Calculated properties

compound	symmetry	case	functional	V/N [Å^3/atom]
TaNbW2	P2/m, #10	biaxial ε_∥ = +1%, (001) plane	PBEsol	17